Simulation summary

DFT (PBEsol) predicts that tetragonal O6RuSr2Zr in No. 87 (uniaxial ε_[100] = +3.6%, ε⊥ = 0) has a density of states within about 0.2 eV of the Fermi level of 0.266 states/eV per atom, a spin polarisation near the Fermi level of -94.37 %, a largest spin moment on one atom of 1.067 μB, an energy relative to the unstrained cell of 12.55 meV/atom and a uniaxial stress, positive in tension of 8.709 GPa.
WC gives cubic AuZn in No. 221 (same cell size and shape as CuZn) a density of states within about 0.2 eV of the Fermi level of 0.205 states/eV per atom and a mean Fermi velocity of 15.14 10⁵ m/s.
DFT (PBE) gives tetragonal In2NSb in No. 115 (at 3 GPa) a density of states within about 0.2 eV of the Fermi level of 0.408 states/eV per atom and a mean Fermi velocity of 5.298 10⁵ m/s.
r2SCAN meta-GGA gives trigonal CSeSi2Te5 in No. 156 a density of states within about 0.2 eV of the Fermi level of 0.118 states/eV per atom.
DFT (PBEsol) gives monoclinic Fe2NiPt in No. 10 (uniaxial strain ∥ [010]: +1.5%) a density of states within about 0.2 eV of the Fermi level of 0.934 states/eV per atom, a spin polarisation near the Fermi level of -60.23 % and a largest spin moment on one atom of 2.811 μB.
r2SCAN meta-GGA gives cubic copper in No. 225 (uniaxial strain ∥ [110]: -0.8%) a density of states within about 0.2 eV of the Fermi level of 0.283 states/eV per atom, a mean Fermi velocity of 11.52 10⁵ m/s, an energy relative to the unstrained cell of 0.563 meV/atom and a uniaxial stress, positive in tension of -1.398 GPa.
r2SCAN meta-GGA predicts that eta-AuSn4 in No. 68 (under biaxial strain of +1% in the (001) plane) has a density of states within about 0.2 eV of the Fermi level of 0.421 states/eV per atom, an energy relative to the unstrained cell of 1.711 meV/atom and a mean in-plane stress, positive in tension of 0.900 GPa.
r2SCAN meta-GGA gives IrPdSi2 in Pmn21 (+1.5% biaxial strain in the (001) plane) a density of states within about 0.2 eV of the Fermi level of 0.157 states/eV per atom, an energy relative to the unstrained cell of 6.811 meV/atom and a mean in-plane stress, positive in tension of 4.933 GPa.
DFT (PBE) gives trigonal S3SeSnTa in No. 156 a density of states within about 0.2 eV of the Fermi level of 0.350 states/eV per atom.
DFT (PBE) predicts that rhombohedral AlInPSb in No. 160 (under biaxial strain of +4.5% in the (0001) plane) (remark: doubtful) has a density of states within about 0.2 eV of the Fermi level of 0.059 states/eV per atom.
DFT-LDA gives rhombohedral CSiV2 in No. 166 (same cell size and shape as Ta2CSi) a density of states within about 0.2 eV of the Fermi level of 1.157 states/eV per atom and a mean Fermi velocity of 2.630 10⁵ m/s.
PBE+D3(BJ) predicts that trigonal Pt3S2Se4 in No. 156 ((0001)-plane biaxial strain: +1.5%, cell clamped out of plane) (remark: doubtful) has a density of states within about 0.2 eV of the Fermi level of 0.189 states/eV per atom.
r2SCAN+rVV10 predicts that orthorhombic NbO3Sr in No. 74 has a density of states within about 0.2 eV of the Fermi level of 0.268 states/eV per atom.
DFT (PBE) gives CuPt-ordered In2SbAs in R3m (-1.2% biaxial strain in the (0001) plane) (remark: doubtful) a density of states within about 0.2 eV of the Fermi level of 0.028 states/eV per atom.
WC gives hexagonal AlCrN2Ti4 in No. 187 (uniaxial ε_[0001] = +1%, ε⊥ = 0) a density of states within about 0.2 eV of the Fermi level of 0.647 states/eV per atom, a spin polarisation near the Fermi level of 1.89 % and a largest spin moment on one atom of 2.503 μB.
AM05 predicts that cubic rhenium(VI) oxide in No. 221 (remark: doubtful) has a density of states within about 0.2 eV of the Fermi level of 0.218 states/eV per atom.
vdW-DF-cx gives TaW4 in Fmmm a density of states within about 0.2 eV of the Fermi level of 0.407 states/eV per atom.
r2SCAN meta-GGA gives delta-titanium(II) hydride (under biaxial strain of -1.5% in the (110) plane) a density of states within about 0.2 eV of the Fermi level of 0.435 states/eV per atom, a mean Fermi velocity of 2.097 10⁵ m/s, an energy relative to the unstrained cell of -1.394 meV/atom and a mean in-plane stress, positive in tension of 0.046 GPa.
AM05 gives Zr3Ag in Pm-3m (-1% biaxial strain in the (001) plane) a density of states within about 0.2 eV of the Fermi level of 1.297 states/eV per atom, a mean Fermi velocity of 2.841 10⁵ m/s, an energy relative to the unstrained cell of 1.257 meV/atom and a mean in-plane stress, positive in tension of -1.097 GPa.
DFT (PBE) gives AuNbCGe in R3m a density of states within about 0.2 eV of the Fermi level of 0.423 states/eV per atom and a mean Fermi velocity of 5.144 10⁵ m/s.
DFT-LDA gives tetragonal AgGaSn in No. 107 (under biaxial strain of +2% in the (001) plane) a density of states within about 0.2 eV of the Fermi level of 0.405 states/eV per atom.
DFT-LDA predicts that trigonal CGe2 in No. 164 has a density of states within about 0.2 eV of the Fermi level of 0.200 states/eV per atom.
r2SCAN meta-GGA gives tetragonal LaLiO6Ta2 in No. 123 a density of states within about 0.2 eV of the Fermi level of 0.272 states/eV per atom.
DFT (PBEsol) predicts that VW3CN3 in P3m1 has a density of states within about 0.2 eV of the Fermi level of 0.433 states/eV per atom.